DFT results

Formula  System  Method  Remark  Result
the reaction SiH3OCH(CH3)2* → CH3CH(CH3)O* + SiH3* on Si/Ti-terminated Ti5Si3(0001)  -  RPBE//rev-vdW-DF2  not checked against measurements; the program warned about an electronic state  reaction energy with each species adsorbed separately -0.91 eV
reaction Cu(acac)* + H* → Cu* + Hacac* on Al/Cu-terminated θ-CuAl2(101)  Hacac: acetylacetone (enol), acac: acetylacetonate  optB88-vdW//rev-vdW-DF2  this method puts whole depositions too far uphill  reaction energy with each species adsorbed separately 0.75 eV
CH₃CH(CH₂)NH₂* → CH₂CH(CH₂)NH₂* + H* on the Al-terminated NiAl(100) surface  -  optB88-vdW//rev-vdW-DF2  not checked against measurements  reaction energy with each species adsorbed separately -0.43 eV
CH₃CH(ads) → CH₂CH(ads) + H(ads) on RuAl(110) with mixed Al/Ru termination  -  r2SCAN+rVV10//rev-vdW-DF2  not checked against measurements; the slab's lower magnetic state isn't used  reaction energy with each species adsorbed separately -0.37 eV
the reaction Ru(CH3C(CH2)CC(CH2)CH3)(dmpd)* → Ru(dmpd)* + CH3C(CH2)CC(CH2)CH3* on Ru(10-11)  dmpd: 2,4-dimethylpentadienyl  r2SCAN+rVV10//rev-vdW-DF2  this method puts whole depositions too far uphill; close to its periodic image, so may depend on the cell's size  reaction energy with each species adsorbed separately -0.77 eV
elementary step cyclo[CH₂CHCHCHCHCHCHCH]* → cyclo[CCHCH₂CHCHCHCHCH]* + H* on the Rh(100) surface  -  optB88-vdW//rev-vdW-DF2  not checked against measurements  reaction energy with each species adsorbed separately 0.34 eV
porous organosilicate glass (SiCOH) with two methyl groups to three Si (modelled as Si27C18O45H54)  reaction Si-CH3 + H2S → Si-SH + CH4 of one molecule with one Si-CH3 bond, at one 1.84 Å bond picked for a low transition state, with the attacked Si bonded to 3 O and 1 C, and the leaving C to 3 H and 1 Si at angles of 111°, 111° and 111° to the bond  rev-vdW-DF2 on r2SCAN+rVV10 geometries  the same calculation in r2SCAN+rVV10 missed its lab check on reaction energies; the glass is a bond-switching model  energy change on reaction (starting from the free gas and the empty glass, by-product lost to the gas phase, negative if energetically favoured) -0.66 eV
surface reaction MoF₂* + H* → MoF* + HF* on the Si-terminated Mo₅Si₃(110) surface  -  RPBE//rev-vdW-DF2  this method puts whole depositions too far uphill  reaction energy with each species adsorbed separately 0.69 eV
loss of one H atom from adsorbed CH₃CH(CH₃)OH to the Pt(111) surface, leaving CH₃CH(CH₃)O* and H*  -  r2SCAN+rVV10//rev-vdW-DF2  not checked against measurements  reaction energy with each species adsorbed separately 0.13 eV
surface reaction MoO₂I₂(ads) + H(ads) → MoO₂I(ads) + HI(ads) on Mo(111)  -  rev-vdW-DF2  this method puts whole depositions too far uphill; a bond is so stretched that an adsorbate may be little more than its pieces; a pose with a barely broken bond is lower  reaction energy with each species adsorbed separately 2.28 eV
the reaction Mo(PF3)2* → Mo(PF3)* + PF3* on Mo/N-terminated β-Mo2N(001)  -  RPBE//rev-vdW-DF2  this method puts whole depositions too far uphill  reaction energy with each species adsorbed separately 0.19 eV
decomposition CHNH₂* → NH₂* + CH* on CuAl(001) in its η2 phase (Al/Cu-terminated, axes b < c < a)  -  optB88-vdW//rev-vdW-DF2  not checked against measurements  reaction energy with each species adsorbed separately -0.79 eV
clean InN(0001̄) 2x2, In adatom model  reaction H2O(g) → OH* + H* (dissociative adsorption; OH goes to the In adatom and H to the N rest atom) at an adatom and the nearest rest atom (bare In and bare N), 1.30 nm² slab cell  RPBE//r2SCAN+rVV10  not checked against measurements  energy change on going from the separated reactants to the product -2.29 eV
reaction (Cp)* → cyclo[CCHCHCHCH]* + H* on Mo/Si-terminated tetragonal MoSi2(110)  -  rev-vdW-DF2  not checked against measurements  reaction energy with each species adsorbed separately -0.03 eV
reaction Hf(CH3O)(MeCp)2(CH3)* → Hf(cyclo[C(CH2)CHCHCHCH])(CH3O)(MeCp)(CH3)* + H* on Si-terminated HfSi(210) (axes b < c < a)  -  rev-vdW-DF2  this method puts whole depositions too far uphill; an adsorbate's ring lies on the surface, and has nearly left its metal  reaction energy with each species adsorbed separately 0.01 eV
In₂O₃ (amorphous)  reaction In-O + H2 → In-H + H-O of one molecule with one In-O bond, at one representative 2.24 Å In–O bond, attacked In coordinated by 6 O, leaving O by 4 In at 97°, 99° and 111° to that bond  r2SCAN+rVV10  this method missed its lab check on reaction energies; a learned potential made the glass; other bonds change too; the search is unsure in glasses with a metal; reducing the cations instead may be far more favourable  E(product) − E(empty glass) − E(free molecule) 0.87 eV
(110)-oriented Si with an otherwise H-saturated surface  reaction Ge2H5* + H* → GeH2* + GeH4(g) (elimination from an adsorbed fragment; the group's GeH3 leaves with the other site's H, and its Ge atom bonds to that site) at two bonded surface atoms (Si-Ge2H5 and Si-H), periodic cell with a 1.25 nm² cross section  r2SCAN+rVV10  not checked against measurements  reaction energy to the separated products 1.87 eV; reaction energy to the adsorbed products, before desorption 1.71 eV; desorption energy E_des of the gaseous product 0.16 eV
step SiH₄* + F* → SiH₃* + HF* on Ir(211) with a preadsorbed F coverage of 12.8 nm⁻²  simulation cell of 1.09 nm² in the surface plane  optB88-vdW//rev-vdW-DF2  not checked against measurements; the layer rearranges into a higher form than its reference, and a lower one may exist; a pose with a barely broken bond is lower; an adsorbed state may be short-lived; it may split as it lands; the products may have a lower form, or attract  reaction energy with each species adsorbed separately -1.07 eV
α-cristobalite SiO₂(101) surface with a single-silanol density of 4.9 nm⁻²  reaction O-Si(OEt)3* → O-SiH(OEt)2* + MeCH=O (β-hydride elimination; following O-H* + Si(OEt)4 → O-Si(OEt)3* + EtOH; the grafted Si is bonded to one O of the surface), 1.63 nm² slab cell  RPBE//r2SCAN+rVV10  not checked against measurements  reaction energy to the separated products 1.40 eV; reaction energy to the adsorbed products, before desorption 1.64 eV; E_des of the gaseous product -0.23 eV
SiH₄* + I* → SiH₃* + HI* on ScSi(010) (axes c < a < b) with mixed Sc/Si termination  -  optB88-vdW//rev-vdW-DF2  not checked against measurements  reaction energy with each species adsorbed separately 2.20 eV
Co(CH₂CHCH₂)(CO)₂* fragmentation step giving Co(CH₂CHCH₂)(CO)* + CO* on a CoSi₂(110) slab with an Co/Si mixed termination  -  RPBE//rev-vdW-DF2  this method puts whole depositions too far uphill  reaction energy with each species adsorbed separately -0.38 eV
amorphous fluorinated silicon oxide (SiOF) with 7 at.% fluorine (simulation cell Si₃₆F₈O₆₈)  reaction Si-O + H2S → Si-SH + H-O of one molecule with one Si-O bond, lowest-lying among such bonds considered  PBE0-D3(BJ) on r2SCAN+rVV10 geometries  the same calculation in r2SCAN+rVV10 missed its lab check on reaction energies; the glass is a bond-switching model  E(product) − E(empty glass) − E(free molecule) 0.06 eV
Ta(HI)(NH)I₄* → Ta(NH)I₄* + HI* on the N-terminated ε-TaN(101̄1) surface  -  RPBE//rev-vdW-DF2  this method puts whole depositions too far uphill  reaction energy with each species adsorbed separately -2.91 eV
LaF₃(0001) slab  ligand transfer F* + SiHCl(CH3)2 → H* + SiFCl(CH3)2, which hands H to a top La atom (originally bonded to 9 F), lateral cell area of 1.33 nm²  RPBE//r2SCAN+rVV10  not checked against measurements; a ligand lies under the surface in that form  energy of reaction from isolated reactants to desorbed products, with the surface in its most stable structure found 0.58 eV
HfSiO₄ (amorphous)  reaction Si-O + H2S → Si-SH + H-O of one molecule with one Si-O bond, typical-bond average, N = 3  r2SCAN+rVV10  this method missed its lab check on reaction energies; a learned potential made the glass; the search is unsure in glasses with a metal  E(product) − E(empty glass) − E(free molecule) 1.32 eV
hydroxyl-terminated hexagonal La₂O₃(0001) with a surface OH density of 10.0 nm⁻²  reaction O-H* + O-Ti(NMe2)3* → (O)2Ti(NMe2)2* + HNMe2 (later ligand exchange; following O-H* + Ti(NMe2)4 → O-Ti(NMe2)3* + HNMe2; the grafted Ti is bonded to one O and one OH of the surface), 1.20 nm² slab cell  HSE06-D3(BJ)//r2SCAN+rVV10  not checked against measurements  reaction energy to the adsorbed products, before desorption 0.14 eV
hydroxylated m-HfO₂(1̄11) slab carrying 2.3 terminal OH, 2.3 bridging OH and 2.3 H₂O per square nanometre  reaction O-H* + BCl3 → O-BCl2* + HCl (first ligand exchange), periodic cell with a 1.31 nm² cross section  rev-vdW-DF2//r2SCAN+rVV10  not checked against measurements  net energy change from isolated reactants to isolated products at the most favorable site examined -1.50 eV
amorphous ZnSnO3  reaction Zn-O + HCl → Zn-Cl + H-O of one molecule with one Zn-O bond, at one 2 Å bond picked for a low transition state and for a low product, with the attacked Zn bonded to 4 O, and the leaving O to 1 Zn and 2 Sn at angles of 102° and 117° to the bond  r2SCAN+rVV10  this method missed its lab check on reaction energies; a learned potential made the glass; other bonds change too; the search is unsure in glasses with a metal; the molecule falls apart with no barrier; includes a lasting rearrangement of the glass  E(product) − E(empty glass) − E(free molecule) -0.62 eV
CH₃OH* → CH₂OH* + H* on the Al-terminated D0₂₃ ZrAl₃(110) surface  -  RPBE//rev-vdW-DF2  not checked against measurements  reaction energy with each species adsorbed separately 0.04 eV
otherwise clean Si₀.₅Ge₀.₅(001)-(2×1) coherently strained to Si (−2.0% strain)  reaction SnH2* → SnH* + H* (decomposition of an adsorbed fragment; the group's H moves to a surface Ge atom that is bonded to its site) bridging neighbouring atoms of two dimers in one row (Si and Si), 2.36 nm² slab cell  HSE06-D3(BJ)//r2SCAN+rVV10  not checked against measurements; a state with two lone dangling bonds may have a lower, spin-polarized form; one random arrangement of the alloy  reaction energy (ΔE_rxn) -0.08 eV
SnF₄(001) slab  ligand transfer F* + BCl3 → Cl* + BFCl2, which hands Cl to a top Sn atom (originally bonded to 6 F; already with 2 Cl in place of as many F), lateral cell area of 1.65 nm²  HSE06-D3(BJ)//r2SCAN+rVV10  not checked against measurements; the product has a lower form  reaction energy ΔE = E(separated products) − E(separated reactants) 0.14 eV
reaction Ni(tmeda)(C2H5)Cl* → Ni(tmeda)(C2H4)Cl* + H* on Al-terminated Ni2Al3(10-11)  tmeda: tetramethylethylenediamine  optB88-vdW//rev-vdW-DF2  this method puts whole depositions too far uphill; a bond is so stretched that an adsorbate may be little more than its pieces; a pose with a barely broken bond is lower  reaction energy with each species adsorbed separately 0.17 eV